HfSn2S5Se, nanosheet, -1.5% biaxial strain in its plane by r²SCAN => ⟨d_NN⟩ 2.555 angstrom, z_max − z_min of the atomic positions 3.162 angstrom, min. Se–1NN distance 2.645 angstrom, first-shell Se bond distance (max.) 2.737 angstrom
monoclinic TaNb2AsO10 in Pm, on the lattice of TaNb2VO10 by r²SCAN => ⟨d_NN⟩ 1.825 angstrom, average As-site bond length (5 nearest neighbors) 1.783 angstrom
monoclinic Pb3Si4C5Ge2 in Cm, on the lattice of Sn3Si4C5Ge2 by r²SCAN => ⟨d_NN⟩ 2.030 angstrom, average Pb-site bond length (first coordination sphere) 2.352 angstrom
tetragonal Ga2AlP3 in I-4m2, on the lattice of Ga2AlAs3 by r²SCAN => ⟨d_NN⟩ 2.454 angstrom, average P-site bond length (4 nearest neighbors) 2.456 angstrom
orthorhombic ordered GaP0.5As0.5 in Pmn2_1, on the lattice of In2PAs by r²SCAN => ⟨d_NN⟩ 2.563 angstrom, average Ga-site bond length (4 nearest neighbors) 2.601 angstrom
orthorhombic La2NiSi6 in Amm2, on the lattice of La2PtSi6 by GGA-PBEsol => ⟨d_NN⟩ 2.526 angstrom, average Ni-site bond length (5 nearest neighbors) 2.340 angstrom
monoclinic MoRuPt4Si6 in Pm, +3.38% shear strain between [010] and [001] by GGA-PBEsol => ⟨d_NN⟩ 2.414 angstrom, min. Pt–1NN distance 2.361 angstrom, first-shell Pt bond distance (max.) 2.969 angstrom
HfTaSe4 in C2/m, -3% biaxial strain in the (001) plane, other dimensions held by PBE+D3(BJ) => ⟨d_NN⟩ 2.597 angstrom, min. Hf–1NN distance 2.625 angstrom, first-shell Hf bond distance (max.) 2.639 angstrom
Sb2SeTe2, nanosheet, -1.5% biaxial strain in its plane by GGA-PBEsol => ⟨d_NN⟩ 2.923 angstrom, z_max − z_min of the atomic positions 7.334 angstrom, min. Se–1NN distance 2.790 angstrom, first-shell Se bond distance (max.) 2.790 angstrom
rhombohedral Pd6GeBi in R-3m, +3% biaxial strain in the (0001) plane, other dimensions held by r²SCAN => ⟨d_NN⟩ 2.641 angstrom, min. Bi–1NN distance 2.944 angstrom, first-shell Bi bond distance (max.) 3.175 angstrom
Ag5CuSn2 in Pm, -1.5% uniaxial strain along [001], other dimensions held by DFT-LDA => ⟨d_NN⟩ 2.806 angstrom, min. Cu–1NN distance 2.800 angstrom, first-shell Cu bond distance (max.) 2.934 angstrom
orthorhombic MoIr2B4 in Immm, on the lattice of MoCo2B4 by GGA-PBE => ⟨d_NN⟩ 1.921 angstrom, average Ir-site bond length (7 nearest neighbors) 2.171 angstrom